When GaAl2AsSb2 (P3m1) is calculated with mTASK, the average electron effective mass is 0.12 m0.